DFT results

mBJ run on Gd3Ga5O12 (GGG) in No. 230, single point on the r2SCAN geometry finished: computed band gap = 4.25 eV; vs experimental value: band gap = 5.7 eV (garnet, 298 K)